Formula & Symmetry & Case & Method & Result & experiment \\
\hline
ScSbO$_4$ & Cmmm & temperature: 300 & r2SCAN meta-GGA & r2SCAN-BTE phonon thermal conductivity at 300 K, maximised over all directions 52.42 W/m-K; r2SCAN-BTE orientationally averaged lattice thermal conductivity at 300 K in the isotopically pure limit 34.58 W/m-K; four-phonon (4ph) share of scattering among the phonons responsible for heat transport at 300 K from the Peierls–Boltzmann equation in r2SCAN 3.7 %; mean free path above which phonons carry half of the heat at 300 K (Boltzmann transport, r²SCAN) 66.0 nm; lattice contribution to the thermal conductivity along a at 300 K (Boltzmann transport, r2SCAN functional) 20.11 W/m-K; κ$_L$ along b at 300 K (r2SCAN, phonon BTE) 30.62 W/m-K & - \\
Na$_2$Pt$_2$Ge & Immm & - & r2SCAN meta-GGA & B$_0$ 69 GPa & - \\
HgGaAlGeAs4 & P-421m & (001) surface & r2SCAN meta-GGA & surface energy γ 0.74 J/m^2 & - \\
Tl2AgAuGe2Te6 & C2/c & (010) surface & r2SCAN meta-GGA & surface energy γ 0.17 J/m^2 & - \\
W4Si3O16 & P-4 & - & r2SCAN+U & ΔH$_f$ -2.35 eV/atom & - \\
CaGeSeO6 & P-6c2 & - & DD-r2SCANH with spin-orbit coupling & E$_g$^dir − E$_g$ (DD-r2SCANH) 0.22 eV & - \\
TiV$_2$ & P$\bar{3}$m1 & - & r2SCAN+rVV10 & calculated VBM–CBM gap 0.00 eV & - \\
ScS$_2$ & C2/m & temperature: 300 & r2SCAN meta-GGA & lattice thermal conductivity along the c axis at 300 K (BTE, r2SCAN) 9.43 W/m-K & - \\
orthorhombic dimolybdenum carbide & - & spin-orbit: if heavy & r2SCAN meta-GGA & r2SCAN logarithmically averaged phonon energy ħω_log, with the spin-orbit coupling correction if any 23.3 meV; defect-free London length λ$_L$ calculated with r2SCAN, including the spin-orbit correction if any 55 nm; r2SCAN superconducting coherence length in the clean limit, including any spin-orbit correction 56 nm; relative width of the superconducting gap distribution on the Fermi surface in r2SCAN, with any spin-orbit coupling correction 29 %; r2SCAN λ⟨ω²⟩ with spin-orbit correction where applied 765 meV² & - \\
LuCuZn2Te4 & R3m & - & r2SCAN+rVV10 & mean atomic volume 27.5 Å^3/atom & - \\
AgAsTeO$_6$ & P$\bar{3}$1c & - & Boltzmann equation in r2SCAN & ratio of coherence conductivity κ$_c$ to total lattice thermal conductivity κ$_L$ at 300 K (BTE with the r2SCAN functional) 5.66 %; ratio of maximum to minimum directional lattice thermal conductivity at 300 K from the Boltzmann transport equation with the r2SCAN functional 5.86; smallest principal value of the lattice thermal conductivity tensor at 300 K from the Boltzmann transport equation with r²SCAN 0.99 W/m-K; mean relative phonon linewidth at 300 K (r2SCAN) 1.6 %; isotropic average of the lattice thermal conductivity at 300 K at the r2SCAN level 4.21 W/m-K & - \\
disilicon carbide & P4$_2$/ncm & temperature: 900, bands: hse06, carriers: holes, doping: 19 & phonons at Γ and the response to a field (r2SCAN) & static dielectric constant ε$_s$ (AMSET input) 10.8; effective polar phonon energy 93 meV & - \\
CuGe$_2$P$_3$ & Imm2 & - & HSE06 hybrid DFT & calculated VBM–CBM gap 0.34 eV & CuGe2P3 (phase not stated): band gap 0.9 eV (298 K) \\
GaAsSe & P$\bar{3}$m1 & - & r2SCAN+rVV10 & calculated VBM–CBM gap 0.00 eV & - \\
LiBa2C3F & P4/mbm & - & HSE06 hybrid DFT & calculated VBM–CBM gap 1.67 eV & - \\
MnTiO$_4$ & Cmmm & - & r2SCAN meta-GGA & min ω$_{opt}$(Γ) 123 cm-1 & - \\